## SnAc2Tl2Te5 [Cm, no. 8]
r²SCAN+rVV10 results
lowest zone-center optical phonon frequency: 32 cm-1
frequency of the highest phonon mode: 142 cm-1

## CuAgLu2Te4 [P3m1, no. 156]
r²SCAN+rVV10 results
lowest zone-center optical phonon frequency: 21 cm-1
frequency of the highest phonon mode: 182 cm-1

## Hf(CN2)2 [Pn-3m]
r²SCAN+rVV10 results
lowest zone-center optical phonon frequency: 25 cm-1
maximum zone-center phonon frequency with LO-TO splitting: 2298 cm-1

## PbGeS3 [P21]
r²SCAN+rVV10 results
lowest zone-center optical phonon frequency: 40 cm-1
frequency of the highest phonon mode: 445 cm-1

## La2BC2 [I4/mmm]
DFT-PBE results
lowest zone-center optical phonon frequency: 96 cm-1
maximum phonon frequency ω_max at the Gamma point (no NAC): 1269 cm-1

## Zr2Te4O11Br2 [P-1, no. 2]
r²SCAN+rVV10 results
lowest zone-center optical phonon frequency: 49 cm-1
maximum zone-center phonon frequency with LO-TO splitting: 933 cm-1
lowest principal static relative permittivity: 11.68

## Rb2Te9 [C2, no. 5]
r²SCAN+rVV10 results
lowest zone-center optical phonon frequency: 23 cm-1
maximum zone-center phonon frequency with LO-TO splitting: 156 cm-1

## CdBiO2I [P21/m, no. 11]
r²SCAN+D4 results
lowest zone-center optical phonon frequency: 48 cm-1
maximum zone-center phonon frequency with LO-TO splitting: 538 cm-1
lowest principal static relative permittivity: 11.13

## GaTa3 [Pm-3n, no. 223]
DFT-r2SCAN results
lowest zone-center optical phonon frequency: -37 cm-1
maximum phonon frequency ω_max at the Gamma point (no NAC): 231 cm-1

## Sn6TaOF15 [Cc]
r²SCAN+rVV10 results
lowest zone-center optical phonon frequency: 25 cm-1
maximum zone-center phonon frequency with LO-TO splitting: 872 cm-1
lowest principal static relative permittivity: 13.17

## NaSbB6O12 [P-3, no. 147]
r²SCAN+rVV10 results
lowest zone-center optical phonon frequency: 85 cm-1
maximum zone-center phonon frequency with LO-TO splitting: 1524 cm-1

## Al2YAsSe6 [P1, no. 1]
r²SCAN+rVV10 results
lowest zone-center optical phonon frequency: 48 cm-1
maximum zone-center phonon frequency with LO-TO splitting: 418 cm-1

## SnBrF [P21, no. 4]
r²SCAN+rVV10 results
lowest zone-center optical phonon frequency: 50 cm-1
maximum zone-center phonon frequency with LO-TO splitting: 422 cm-1
lowest principal static relative permittivity: 12.73

## Cs2TeSe2 [Cmc21, no. 36]
r²SCAN+rVV10 results
lowest zone-center optical phonon frequency: 29 cm-1
maximum zone-center phonon frequency with LO-TO splitting: 220 cm-1
average frequency ω_avg of the polar lattice vibrations: 66 cm-1

## K2SeBr2Cl4 [I4/m, no. 87]
r²SCAN+rVV10 results
lowest zone-center optical phonon frequency: 35 cm-1
maximum zone-center phonon frequency with LO-TO splitting: 313 cm-1

## KLiBe2F6 [C2/c]
r²SCAN+rVV10 results
lowest zone-center optical phonon frequency: 29 cm-1
maximum zone-center phonon frequency with LO-TO splitting: 1033 cm-1